r2SCAN meta-GGA gives Co diffusion in bulk Ru (remark: this method missed its lab check) a Co–V pair migration energy (Ru sites) of 2.04 eV.

HSE06 ΔSCF on r2SCAN+rVV10 geometries gives a surface F atom (bonded to Hf; accepting an H bond from N; 1.7 Å below the adsorbate-free surface's top heavy atom) beside intact adsorbed HNMe2 on amorphous HfO₂ with a surface fluorine density of 6.7 nm⁻² (θ = 0.84 nm⁻²) (remark: its lab check passed, but had no case like this; one small patch, and a learned potential made the glass; the surface is metastable, as it has a lower form; a bond of the surface opens) an EB(F 1s) (adsorbate-free surface E_vac = 0, calibrated to one experimental line) of 690.41 eV.

r2SCAN molecular dynamics gives a recoiling Se atom in WSe2 (2H polytype, bonded to 3 W, 150-atom cell at 0 K, at r2SCAN+rVV10's lattice, kicked about 3° off the line of one of its bonds, towards that neighbour, 3° from pointing at a bonded neighbour, 46° from the c axis, on a line that passes 0.1 Å from the W atom 2.5 Å ahead, one trajectory after a recoil of 35.7 eV) a PKA kinetic energy at t = 692.94 fs of 0.62 eV and a PKA kinetic energy at t = 1040.77 fs of 0.50 eV.

GGA-PBEsol gives the band of the scissor of CH2 bonded to C and Zn (one mode per cell) at the reacting site before the step ZnEt* → Zn* + Et* (earlier: ZnEt2 dissociates at its bond to Et) on clean (111) surface of iridium (slab model with a cell area of 1.0 nm²) (remark: not checked against measurements) an infrared band strength per cell for out-of-plane polarisation of 0.4 km/mol.

r2SCAN meta-GGA gives S in an interstitial position in WC (P6̄m2, no. 187) (minimum-energy configuration, S_C plus kicked-out C, S coordination 6 W + 9 C, off-lattice host C) a nearest S–W separation of 2.31 Å, a nearest S–C separation of 2.86 Å and an off-centre distance of sulfur from the closest ideal carbon site (vacated) of 0.05 Å.

HISS predicts that a Si vacancy near the interface of Al2O3 on Si(001) (4.6 Å into the Si from interface 1, the upper (001) face of Si against Al2O3, at a site bonded to 4 Si) (remark: one site in one model; a metastable level in HSE06; a nearby site is lower; a lower state of another sort isn't counted; includes a wider rearrangement of the stack; not converged with the cell's size; the same calculation in HSE06 missed its lab check) has a defect level (0/-1) above EV of silicon of 1.37 eV.

HSE06 hybrid DFT predicts that a substitutional Cr impurity at the Al site in Al₇BN₈ (Cm, no. 8) (ordered-alloy cell, site 4b, N coordination number 4, mean interatomic distance to these N atoms 1.90 Å) (remark: this method missed its lab check on levels) has a luminescence band width at 300 K for capture of an electron by the defect with charge +1 of 0.80 eV.

r2SCAN+rVV10 gives Al₀.₇₅Sc₀.₂₅N, layered hexagonal, buckling suppressed by constraint, cation-site dopants Ca (4.17%) and Hf (4.17%) (unstressed, disorder represented by a single Al₃₂Sc₁₂Hf₂Ca₂N₄₈ quasirandom cell) (remark: not checked against measurements) a lattice parameter a of 3.443 Å and a unit-cell edge c of 4.306 Å.

r2SCAN meta-GGA predicts that Mn in place of Ru at the RuAl(110) / TaN(0001) (WC-type, Ta-terminated) coincidence interface (interfacial solute density of one atom per 1.51 nm², 6:10 surface cells in coincidence at 24.7°, TaN side strained by 1.6% and -0.5%) (remark: not checked against measurements; an idealized interface, with no sites tried inside the TaN) has a minimum segregation energy over all sites, relative to a substitutional site in bulk RuAl (negative if bound) of 0.12 eV.

RPBE gives an O vacancy near the interface of a-SiO₂ on ML MoS₂ (3.2 Å into the amorphous SiO2 from interface 1, total charge 0, reaction: Si-Si + H2O → Si-OH + H-Si) (remark: one path at one site in one model; an end point may not be fully relaxed; may include a change elsewhere in the stack; not checked against measurements) a ΔETS vs. neutral site + H₂O(g) of 1.33 eV and a final-state energy, EFS, with the bare neutral site and H₂O in the gas phase as the energy zero of -1.00 eV.

r2SCAN+rVV10 gives tetragonal ZrO₂:Ga,V (P42/nmc, 9.38% Ga and 9.38% V relative to all cations) (unstressed, disorder represented by a single Zr₂₆Ga₃V₃O₆₄ quasirandom cell) (remark: the tetragonal cell is distorted, and is tetragonal only on average) a Bader charge of Ga (average) of 1.99 e, a Bader charge of Zr (average) of 2.69 e, a Bader charge of V (average) of 2.36 e and a Bader charge of O (average) of -1.30 e.

r2SCAN-D4//ωB97X-D3(BJ) gives the product complex of the gas-phase ligand exchange Rh(acac)(cod) + AlH(CH3)2 → RhH(cod) + Al(acac)(CH3)2 (singlet; acac: acetylacetonate, cod: 1,5-cyclooctadiene) (remark: not checked against measurements) a relative enthalpy at 298 K (vs. separated reactants) of -221.6 kJ mol⁻¹.

rev-vdW-DF2 gives subsurface C interstitial in TiN(100) (1.4 × 10¹⁴ C atoms/cm², most stable position down to a depth of 2.15 Å) (remark: a host atom moved far off its site) a vertical position of C above the clean surface's outermost atoms of 0.32 Å, a minimum C–N interatomic distance of 1.33 Å, a minimum C–Ti interatomic distance of 2.16 Å and a Bader charge on C of -0.54 e.

ωB97X-D3(BJ) (ωB97X-V for some structures) predicts that the product complex of the gas-phase ligand exchange RuOF4 + GeH4 → RuH(O)F3 + GeH3F (singlet) has an entropy with respect to the infinitely separated reactants (298 K, 1 bar) of -114.3 J/(mol K).

harmonic transition-state theory on optB88-vdW//rev-vdW-DF2 gives the reaction SiH3CH3* → CH3* + SiH3* on Si-terminated CoSi2(111) precovered with 5.4 Co per nm² (1.12 nm² cell) (remark: the same calculation in rev-vdW-DF2 missed its lab check on clean surfaces' barriers; the program warned about an electronic state; only an estimate, as no saddle converged) a lg(k_rev/s⁻¹) at 300 °C, site-normalised, unit coverages of 3.1.

r2SCAN meta-GGA predicts that vacancy-mediated La diffusion in ScAl (Pm3̄m, no. 221) (initial configuration La on Al site plus V(Al), ground-state pair has La shifted to the Sc site) has a Bader charge on La at the saddle point of 0.55 e, a m_La at the TS of 0 μ_B, a V_rel (saddle point) of 34.4 Å3, a d_min(La-Al) at the TS of 2.86 Å and a d_min(La-Sc) at the TS of 2.87 Å.

LAK on r2SCAN geometries predicts that an O atom (bonded to 2 In and 2 Zn; 2.56 Å from the defect) at an O vacancy holding one H (charge +1; as H on metal; the missing O was bonded to 4 In; nearest metals In at 2.1 Å, In at 2.2 Å, In at 2.4 Å, In at 2.8 Å and Zn at 3.7 Å) in amorphous InZnO_x (In/Zn = 2/1) (remark: such values missed their lab check; a learned potential made the glass; the structure isn't a minimum in HSE06) has a nuclear quadrupole coupling constant C_Q of ¹⁷O of 2.97 MHz.

GGA-PBEsol gives ruthenium at the Σ13 (320) symmetric tilt boundary about the [001] axis in fcc copper (occupying Cu lattice sites, 4.34 solutes per nm²) (remark: the functionals differ on the solute's moment) a moment on the Ru solute atom of 0.00 μ_B.

binary-encounter-Bethe (BEB) theory on Hartree-Fock orbitals with an ωB97M-V threshold predicts that gaseous Ge(SiH3)4 (name: tetrakis(silyl)germane) (remark: this method missed its lab check) has a maximum total electron ionization cross section σ_max of 21.7 Å².

DD-RSH-CAM predicts that O in an interstitial position in monoclinic As₂Se₃ (P2₁/c, no. 14) (remark: a lower state may be missing; the guest may have taken a host atom's site; this method missed its lab check) has a (2+/0) thermodynamic transition level above the valence band edge of 0.44 eV and a (2+/0) thermodynamic transition level below the conduction band edge of 1.72 eV.

r2SCAN+rVV10 predicts that one B atom on free-standing monolayer 1H-WS2 with two S vacancies, one in each face and as close as they can be (remark: bonds of the sheet break open; only between two bound sites, not for getting free; leaving the opening costs more) has a zero-point energy correction to the permeation barrier from the adsorption site of -0.01 eV.

rev-vdW-DF2 predicts that PH2 adsorbed on Mo/Si-terminated tetragonal MoSi2(110) has a net charge of the adsorbed species by Bader analysis of -0.53 e, a change in work function due to adsorption of one adsorbate per 1.25 nm² of -0.16 eV and a top harmonic vibrational frequency of the adsorbed species of 2290 cm-1.

HISS gives a regular La-O bond near the interface of amorphous La2O3 on amorphous SiO2 (0.1 Å into the amorphous SiO2 from interface 1, total charge 0, reaction: La-O + H2O → La-OH + H-O) (remark: one path at one site in one model; the bonds that change differ from those named; not checked against measurements) an energy of the initial state with respect to the neutral site plus free H₂O of -0.61 eV, a ΔETS vs. neutral site + H₂O(g) of 2.28 eV and a final-state energy, EFS, with the bare neutral site and H₂O in the gas phase as the energy zero of 2.08 eV.

r2SCAN+rVV10 predicts that the reaction SiF4(g) → SiF3* + F* (dissociative adsorption; SiF3 goes to the C atom and F to the Si atom) at an atom of a step's edge and the lower terrace's nearest (bare C and bare Si) on H-covered 4H-SiC(0001) with bilayer steps, apart from the reacting sites (2.62 nm² simulation cell) has a ZPE correction to the adsorption energy of the unreacted adsorbed state of 0.01 eV and a ZPE contribution to the overall reaction energy, from the separated reactants to the product of 0.07 eV.

transition-state theory on r2SCAN+rVV10 predicts that the etch step H2O2(g) → H2O (near the surface, with no covalent bond to it) + O (on a further C and a further H), with the surface's C-H parted (the first reaction of H2O2 near the C-C dimer bond of (*C)2(*CH)CH) on H-terminated diamond(100)-(2×1) with one H per dimer atom (in-plane supercell area: 1.01 nm2) (remark: this method missed its lab check on barriers; another bond may react more easily) has a log10 of the rate in s⁻¹ at which a free site reacts over the barrier with the gas at 1 Torr, 25 °C of -14.9, a log10 of the rate in s⁻¹ at which a free site reacts over the barrier with the gas at 1 Torr, 250 °C of -7.0, a log10 of the rate in s⁻¹ at which a free site reacts over the barrier with the gas at 1 Torr, 600 °C of -2.6, a common logarithm of the elementary-step rate constant in s⁻¹ at 25 °C, referenced to the adsorbed state of -8.2 and a common logarithm of the elementary-step rate constant in s⁻¹ at 250 °C, referenced to the adsorbed state of 0.7.

r2SCAN meta-GGA gives a vacancy of Ti next to interstitial H in rutile TiO2 (P42/mnm) (charge -3, Cs symmetry, atom: the defect's H, with 1 O as neighbours) (remark: the perfect host has unstable modes in r2SCAN) an ωE (stiffest axis, all other atoms clamped) of 3501 cm-1, an Einstein wavenumber along the intermediate principal axis (all other atoms fixed) of 949 cm-1 and an Einstein-oscillator wavenumber ν̃_E for one atom vibrating along its axis of smallest force constant in an otherwise rigid lattice of 368 cm-1.

r2SCAN meta-GGA gives H at the (114)[11̄0] Σ9 STGB of bcc W (interstitial, 1.17 solute atoms/nm²) a nearest-neighbour H–W spacing (minimum) of 1.97 Å, a Bader charge qB of the H impurity of -0.44 e and an expansion normal to the boundary relative to the clean boundary of 0.01 Å.

r2SCAN meta-GGA gives the recoil ejection of SiO from the surface of β-Si₃N₄ (101̄0) slab, initially bare and then modified by exchanging 2 N for 3 O (3.0 per nm²) (SiO (bridging ligands included) kicked normal to and out of the surface, 2 Si-N, 1 Si-O and 1 O-Si bonds to the surface, Si lying 0.88 Å below the top atom, 1.32 nm² lateral cell, 0 K) an average Si-N bond length to the surface before the kick of 1.79 Å, a r(Si–O) of the bond to the substrate prior to the kick of 1.68 Å, a r(O–Si) of the bond to the substrate prior to the kick of 1.71 Å, a length of the group's internal Si-O bond before the kick of 1.67 Å, a Σq_Bader of the group before the kick of 1.50 e and a net Bader charge of the kicked silicon atom prior to recoil of 3.09 e.

r2SCAN meta-GGA gives Nb:MgZnO₂ (Pmc2₁) at [Nb] = 6.6×10²⁰ cm⁻³, i.e. 3.12% of the Mg sites (ordered alloy phase, periodic dopants in the neutral charge state, undoped r2SCAN lattice vectors, spin-orbit effects omitted) (remark: not checked against measurements) a fraction of the conduction band edge state on niobium of 0.9 % and a minority-spin CBM minus majority-spin CBM of 0.024 eV.

GGA-PBEsol predicts that Al₃Sc (Pm3̄m, no. 221) (L12, (111)[1̄1̄2] shear, remaining stress components relaxed to zero) (remark: the same calculation in r2SCAN missed its lab check; in r2SCAN an instability sets in before the peak) has a theoretical strength in shear τth (first local maximum of the Cauchy stress) of 11.9 GPa.

HSE06 hybrid DFT predicts that a substitutional F impurity at the As site in GaAs (total magnetic moment 0 μB for q = +2 and 1 μB for q = +1) (remark: one charge is never the lowest (negative U)) has a mass-weighted displacement ΔQ between charge states +2 and +1 of 5.21 amu^½ Å and a maximum atomic displacement between charge states +2 and +1 of 0.55 Å.

HSE06 hybrid DFT predicts that a substitutional Cr impurity at the Zr site in HfZrO₄ (Cmmm, no. 65) (remark: less sure for a partly filled d or f shell; the host's gap may be too narrow; this method missed its lab check) has a (+/0) thermodynamic transition level above the valence band edge of 0.66 eV, a (+/0) thermodynamic transition level below the conduction band edge of 4.69 eV, a (0/-) thermodynamic transition level above the valence band edge of 1.24 eV, a (0/-) thermodynamic transition level below the conduction band edge of 4.11 eV, a (-/2-) thermodynamic transition level above the valence band edge of 4.58 eV and a (-/2-) thermodynamic transition level below the conduction band edge of 0.78 eV.